Rb2In2As2O in C2/m
functional: HSE
calculated largest spacing between adjacent energy levels near the Fermi level: 1.554 eV
calculated energy of the lowest unoccupied state relative to the highest occupied state: 1.554 eV

cadmium tin oxide (Cd2SnO4) in C2/m, (010) surface plane, 8.2 Å slab
functional: GGA-PBEsol
calculated Eg (direct): 0.813 eV

Hf6Sn2Ge in P-62m
functional: GGA-PBEsol
heat of formation: -0.5 eV per atom

rutile IrO2, (101) surface plane, 12.9 Å slab
functional: r2SCAN+D3(BJ)
γ_surf: 2.2 J/m^2

gold indium telluride (AuInTe2) in Pccm, free-standing 2D crystal, 4 ML
functional: PET-OMat-S+D3(BJ) (machine-learned potential)
cleavage energy Ecl: 0.4 J/m^2

lanthanum scandium bismuth phosphide (La2Sc2Bi2P) in I4/mmm
functional: GGA-PBEsol
heat of formation: -1.0 eV per atom

uranium technetium carbide (UTcC2) in Pnma, (001) surface plane, 5.5 Å slab
functional: GGA-PBEsol
work function φ: 4.8 eV

Ag2BrCl3 in Pm, free-standing 2D crystal, 3 ML
functional: v2-sregTM
remark: doubtful
work function φ: 6.9 eV